Calculated properties

[r²SCAN+rVV10] monoclinic lithium bisulfate (LiHSO₄) (space group P2₁/c), (011)-oriented surface, top layer HO, then O, from the bulk band edges: ionization potential (IP) = 8.2 eV
[HSE06 hybrid DFT] orthorhombic Ge₅Te₄S (space group Imm2), (010)-oriented surface, top layer GeTe, then GeTe, from the bulk band edges: ionization potential (IP) = 4.4 eV
[r2SCAN meta-GGA] trigonal SrGeWO₆ (space group P312), (0001)-oriented surface, top layer a half layer of Sr, then 3 O, from the bulk band edges: ionization potential (IP) = 4.8 eV
[HSE06 hybrid DFT] orthorhombic LaIrO₃ (space group Pnma), (001)-oriented surface, top layer 2 O, then O, from the bulk band edges: ionization potential (IP) = 5.0 eV